Sc$_2$BiAlO$_6$ in P-6m2, #187 / SCAN / formation energy -2.80 eV per atom
HfTiGe$_2$O$_8$ in Cm, #8 / r2SCAN (remark: doubtful: it includes the strain energy of another functional's geometry) / formation energy -2.60 eV per atom
Mg$_4$CuSe$_5$ in I4/mmm, #139 / PBE / formation energy -1.00 eV per atom
BaPbZrNbO$_6$ in P4$_2$/mmc, #131 / MACE-MPA-0 (machine-learned potential) / formation energy -2.72 eV per atom
51R-SiC in R3m, #160 / r2SCAN / formation energy -0.36 eV per atom; vs expt.: SiC (β, cubic, F-43m): formation enthalpy -65.3 kJ/mol, or -0.338 eV/atom (298 K)
Ga$_2$S$_2$Te in I4/mmm, #139 / PET-OMat-S (machine-learned potential) / formation energy 0.00 eV per atom
In2TeSe in Cm / PBE+D3(BJ) / formation energy -0.36 eV per atom
Al$_6$PAs$_5$ in P3m1, #156 / PW91 (remark: doubtful: it includes the strain energy of another functional's geometry) / formation energy -0.54 eV per atom
Al$_2$Ga$_2$PAs$_3$ in Cm, #8 / PBEsol / formation energy -0.39 eV per atom
MoNiCu in P3m1, #156 / LDA (remark: doubtful: it includes the strain energy of another functional's geometry) / formation energy 0.26 eV per atom
Al$_2$BiSb in P-4m2, #115 / PBE / formation energy -0.05 eV per atom
HfTaNi$_2$ in P4/mmm, #123 / PBE (remark: doubtful: it includes the strain energy of another functional's geometry) / formation energy -0.24 eV per atom
ordered RuGe$_{0.25}$Si$_{0.75}$ in R3, #146 / PET-OMAD-S (machine-learned potential) / formation energy -0.61 eV per atom
AuFeSe$_2$ in Amm2, #38 / PBE / formation energy 0.22 eV per atom
In4ScAlAs5N in P3m1 / AM05 (remark: doubtful: it includes the strain energy of another functional's geometry) / formation energy -0.23 eV per atom
TaNbAs2 in Imm2 / PET-OMat-S (machine-learned potential) / formation energy -0.59 eV per atom
RhIrAl$_2$ in P4/mmm, #123 / PBE / formation energy -1.01 eV per atom
CaSrHfSnO$_6$ in Pmmm, #47 / PBE / formation energy -2.68 eV per atom
MoAg in Cmmm, #65 / SCAN / formation energy 0.55 eV per atom
La$_2$RuAlO$_6$ in P4/mmm, #123 / PBE / formation energy -2.59 eV per atom
ordered Cd$_{0.2}$Hg$_{0.8}$Te in I-4m2, #119 / SCAN (remark: doubtful: it includes the strain energy of another functional's geometry) / formation energy -0.20 eV per atom
ordered Sn$_{0.125}$Ge$_{0.125}$Si$_{0.75}$ in Cm, #8, ordering with Cm symmetry, 67% of pairs unlike / optB86b-vdW (remark: doubtful: it includes the strain energy of another functional's geometry) / formation energy 0.08 eV per atom
Ga$_2$AlSbAs$_2$ in Imm2, #44 / BLYP+D3 (remark: doubtful: it includes the strain energy of another functional's geometry) / formation energy -0.44 eV per atom
ScInSb$_2$Te$_6$, 2D slab / LDA / formation energy -0.38 eV per atom